Simulation summary

Q: What does r²SCAN give for Ba3SrY8Cu4O20 [Pm]?
A: The energy above the ground-state hull is 11 meV atom⁻¹, the cohesive energy (E_coh) is 6.13 eV atom⁻¹ and the ρ_calc is 6.07 g/cm^3.

Task: estimate the r²SCAN+U+rVV10 result for MnCo5MgO12 [P1].
Answer: energy above the ground-state hull 133 meV atom⁻¹ and ρ_calc 5.01 g/cm^3

Q: What does r²SCAN+rVV10 give for Tl3Ce2NpS6 [C2/m]?
A: The average electron effective mass is 8.70 m_e.

Q: What does r²SCAN+rVV10 give for BaSrCu2 [P-6m2]?
A: The mean atomic volume is 32.6 Å³ per atom.

Task: estimate the r²SCAN result for NiTa2 [Fmmm].
Answer: plasma frequency 5.68 eV, root-mean-square Fermi velocity 4.88 ×10⁵ m/s, bulk resistivity × electron mean free path 7.90 ×10⁻¹⁶ Ω m², plasma frequency along the direction where it is lowest 4.89 eV, largest principal plasma frequency 6.97 eV and resistivity × MFP along the best axis 4.90 ×10⁻¹⁶ Ω m²

Q: What does r²SCAN give for MgSrCs2F6 [P4/mmm]?
A: The electron eff. mass (ab plane) is 0.46 m_e and the effective mass of electrons along the crystallographic c axis is 0.48 m_e.

Task: estimate the r²SCAN result for Ga3AgY3 [C2/m] (remark: metallic, and in good metals electrons carry most of the heat).
Answer: bulk-to-shear modulus ratio 1.65, longitudinal sound velocity 4.76 km s⁻¹, v_t 2.75 km s⁻¹, average sound velocity 3.06 km s⁻¹, Θ_D 322 K and minimum lattice contribution to the thermal conductivity 0.71 W/(m·K)

Task: estimate the r²SCAN result for ordered SrSn1.5Ge0.5 [Pmm2].
Answer: shortest Sn–Ge bond length 2.73 Å, nearest-neighbour Sn–Sn distance 2.84 Å, shortest Sr–Ge bond length 3.44 Å and shortest Sr–Sn bond length 3.55 Å

Q: What does r²SCAN + spin-orbit coupling give for ordered Cs0.25Na0.75Li3GeO4 [I4/m]?
A: The VB spin splitting is 0.00 meV, the spin-splitting parameter α of the valence band is 0.00 eV Å, the conduction-band spin splitting is 0.00 meV and the SOC-induced spin-splitting parameter α (conduction band) is 0.00 eV Å.

Q: What does r²SCAN give for Rh2Ni2Ti3 [C2/m]?
A: The PDOS(E_F) of titanium 3d orbitals per eV per atom of Ti is 0.98, the PDOS(E_F) of nickel 3d orbitals per eV per atom of Ni is 0.42 and the PDOS(E_F) of rhodium 4d orbitals per eV per atom of Rh is 0.35.

Q: What does r²SCAN give for ScLuO2 [R-3m]?
A: The interband imaginary permittivity ε″ at 3 eV is 1.2 and the interband imaginary permittivity ε″ at 5 eV is 1.7.

Task: estimate the r²SCAN result for Nb3GaBi6O18 [P1].
Answer: effective mass of holes at 10° to the a-axis 3.1 m_e and hole mass m_h at 10° off the b-axis 8.4 m_e

Task: estimate the HSE06 result for Ba2CaO2F2 [I4/mmm].
Answer: calculated band gap 4.28 eV

Q: What does r²SCAN give for Sc4Ru3Ag [P4/mmm]?
A: The interband imaginary permittivity ε″ at 3 eV is 13 and the interband imaginary permittivity ε″ at 5 eV is 11.

Q: What does r²SCAN give for Mg2Si5N8 [Cc]?
A: The bulk-to-shear modulus ratio is 1.48, the longitudinal sound velocity is 10.3 km s⁻¹, the v_t is 6.14 km s⁻¹, the average sound velocity is 6.79 km s⁻¹, the Θ_D is 904 K and the minimum lattice contribution to the thermal conductivity is 2.5 W/(m·K).

Q: What does r²SCAN give for Pt6CuAl5 [Immm]?
A: The unscreened plasma energy of the conduction electrons is 5.59 eV, the minimum unscreened plasma energy over polarizations is 4.87 eV, the first (lowest) plasmon energy is 19.77 eV, the −Re(ε)/Im(ε) at a wavelength of 633 nm is 0.17, the absorptance averaged over the solar spectrum in the opaque limit is 38 % and the visible light transmittance of a 10 nm film is 37 %.

Task: estimate the r²SCAN+rVV10 result for InAgNaBr6 [P312].
Answer: heat of formation -0.90 eV atom⁻¹

Task: estimate the r²SCAN result for Sc4CPSe2 [P2/m].
Answer: heat of formation -1.59 eV atom⁻¹

Q: What does r²SCAN give for BiSc2S [R3m]?
A: The mean atomic volume is 21.8 Å³ per atom.

Q: What does r²SCAN give for IrFe [Pm-3m]?
A: The N(E_F) with SOC is 0.26 per eV per atom and the E_coh with spin-orbit coupling is 5.69 eV atom⁻¹.

Q: What does r²SCAN give for Hf2ZrFeIr2Al3 [Cm]?
A: The mean net atomic charge of Hf from Bader analysis is 1.64 e, the mean net atomic charge of Zr from Bader analysis is 1.60 e, the mean net atomic charge of Fe from Bader analysis is -2.79 e, the mean net atomic charge of Ir from Bader analysis is -2.99 e and the mean net atomic charge of Al from Bader analysis is 1.30 e.

Task: estimate the r²SCAN result for Ga2PdLa6 [P-62m].
Answer: interband imaginary permittivity ε″ at 0.5 eV 123, interband imaginary permittivity ε″ at 0.75 eV 65, interband imaginary permittivity ε″ at 1 eV 46, interband imaginary permittivity ε″ at 1.25 eV 37, interband imaginary permittivity ε″ at 1.5 eV 30 and interband imaginary permittivity ε″ at 2 eV 19

Q: What does r²SCAN give for GaZn2Mn [P4/mmm]?
A: The principal component of the electric field gradient at the manganese site is -0.13 ×10²¹ V/m², the (V_xx − V_yy)/V_zz at the Mn site is 0.00, the magnitude of C_Q(Mn) is 1.05 MHz, the highest pure quadrupole resonance frequency of manganese is 0.315 MHz, the principal component of the electric field gradient at the zinc site is 2.62 ×10²¹ V/m² and the (V_xx − V_yy)/V_zz at the Zn site is 0.29.

Task: estimate the HSE06 result for FeMnBr6 [C2/c].
Answer: maximum absolute local magnetic moment on Fe (atomic-sphere integration) 4.02 Bohr magnetons, maximum absolute local magnetic moment on Mn (atomic-sphere integration) 3.98 Bohr magnetons and maximum absolute local magnetic moment on Br (atomic-sphere integration) 0.16 Bohr magnetons